{"compound": "YScGa2N4", "space_group": "#119", "method": "mBJ", "strong-absorption onset (α = 10 μm⁻¹) [eV]": 3.456, "reflectance at 589 nm [%]": 22.79, "refractive index at 589 nm": 2.827, "k at 589 nm": 0.000, "refractive index at 193 nm": 2.461, "k at 193 nm": 1.880}